{"compound": "TiAlO3", "space_group": "R-3", "system": "+1.5% biaxial strain in the (0001) plane, other dimensions held", "method": "mBEEF", "magnetic moment per atom [Bohr magnetons per atom]": 0.20}
{"compound": "In2CN2O2", "space_group": "P63/mmc, hexagonal", "method": "BLYP", "remark": "doubtful", "harmonic mean of the directional hole effective masses [m₀]": 1.488}